First-principles data

FePd2Au (P4/mmm), pair: Au Pd
functional: PET-OMATPES, in a cluster expansion on structures that the potential relaxed and DFT didn't
disordering temperature by a learned potential's cluster expansion: 380 K
temperature of full disorder by a learned potential's cluster expansion: 400 K
share of antisites at 1000 K by a learned potential's cluster expansion: 66.4 %
ordering energy by a learned potential's cluster expansion: 19 meV per atom

monoclinic ZrO2 (P21/c)
functional: r2SCAN
formation energy: -3.74 eV per atom
measured: formation enthalpy = -1100 kJ/mol (monoclinic, 298 K)